We ran AM05 on a Cd substitutional on Li (Cd$_{Li}$) in trigonal LiAuSn$_2$ (space group P$\bar{3}$m1) (1 in 9) (remark: doubtful: it includes the strain energy of another functional's geometry) and found that its substitutional energy is 0.71 eV.
We ran rev-vdW-DF2 on P substituting for Te in MoSeTe (space group P-3m1) (under +1.2% of biaxial strain in the (0001) plane (on the ordered crystal's own axes), 1 in 8) and found that its substitutional energy is 0.39 eV.